## FeCuSi (Cmcm), at 8 GPa
SevenNet-l3i5 (machine-learned potential) results
mean atomic volume: 11.3 Å3/atom

## SnNbAs (P4/nmm)
PBEsol results
elastic stiffness coefficient c33: 267.5 GPa
elastic stiffness coefficient c44: 11.87 GPa
Hill-averaged Poisson ratio: 0.359

## Chevrel-phase Mo₆NpSe₈ (R-3), +1% biaxial strain parallel to (0001)
r2SCAN results
net magnetization: 0.26 Bohr magnetons per atom

## Ca₄BaTe₃Se₂ (Cm), +2.4% biaxial strain parallel to (010)
r2SCAN results
theoretical energy gap: 1.90 eV

## Co₂YSb₂ (I4/mmm)
PBEsol results
net magnetization: 0.29 Bohr magnetons per atom

## RuMo₃CN (Imm2), -0.5% strain applied along the [100] axis
MACE-MPA-0 (machine-learned potential) results
strain energy per atom: 0.285 meV atom⁻¹
uniaxial stress (tension positive): -1.450 GPa

## FeS (P-6m2), on the lattice of TiS
PBEsol results
net magnetization: 1.41 Bohr magnetons per atom

## Pt₂LaSrP₂ (P-3m1), +2% biaxial strain parallel to (0001)
MS-PBEl results
theoretical energy gap: 0.00 eV